DFT results

formula; symmetry; system; method; remark; resistivity ρ at 300 K [μΩ·cm]; measured
hexagonal ZrMoSi; P-62m; -; r²SCAN; doubtful; 140; -
NiSi; Pmmn; -; PBEsol; -; 10; NiSi (Pnma): resistivity 14 μΩ cm
monoclinic ZrTiWSi6; P2; -; PBEsol; -; 18; -
trigonal ZrVN; P3m1; -; PBEsol; -; 49; -
tetragonal RuCoNi2Si8; P4/mmm; -; PBEsol; -; 28; -
orthorhombic WPt2; Cmcm; -; r²SCAN; -; 23; -
hexagonal Hf2CSb; P6_3/mmc; -; PBEsol; -; 19; -
hexagonal PdAg; P-6m2; -; r²SCAN; -; 3; -
LaPdGa; C2/m; -; r²SCAN; -; 54; -
orthorhombic Nb3Al5; Fmm2; -; r²SCAN; doubtful; 161; -
orthorhombic BaScMg; Imma; -; PBEsol; -; 128; -
TaVCN; P-3m1; -; r²SCAN; doubtful; 80; -
Sc2InC; R-3m; -; PBEsol; -; 26; -
rhombohedral Ta6CN5; R32; -; PBEsol; -; 23; -
tetragonal Mo5W; P4/mmm; -; r²SCAN; -; 6; -
cubic YRu; Pm-3m; -; r²SCAN; -; 5; -
LaSi2; P63mc; -; PBEsol; -; 28; LaSi2 (tetragonal, I41/amd): resistivity 236 μΩ cm
trigonal In3NAsSb; P3m1; uniaxial [1-100] strain of +1%; r²SCAN; doubtful; 110; -
trigonal PtPd2; P-3m1; -; r²SCAN; -; 10; -
fluorite-type CoSi2; Fm-3m; -; PBEsol; -; 9; resistivity 15 μΩ cm (fluorite, 298 K, approximate)
tetragonal MgPt2In; I4/mmm; -; r²SCAN; -; 4; -
HfVInN; P-3m1; on the lattice of HfTiInN; PBEsol; -; 66; -
orthorhombic Ti2Ru; Cmcm; -; r²SCAN; -; 25; -
Sc3NiCu2; P4/mmm; -; r²SCAN; -; 21; -